Ga7N4P3 (Cm), C substituting for N (site 2 of 4), 1 in 12 by r²SCAN -> unit-cell parameter a 5.973 Å, unit-cell parameter b 3.449 Å, unit-cell edge length c 20.25 Å, average bond length at the dopant site (4 nearest neighbors) 2.013 Å, volume change per atom -0.432 %
Pt5 Rh3 (#139), substitutional zinc impurity at the platinum site (Zn_Pt) (next to 6 Pt and 6 Rh), substitution level 1/20 by r²SCAN -> unit-cell parameter a 5.498 Å, unit-cell edge length c 7.747 Å, average bond length at the dopant site (12 nearest neighbors) 2.716 Å, volume change per atom -0.424 %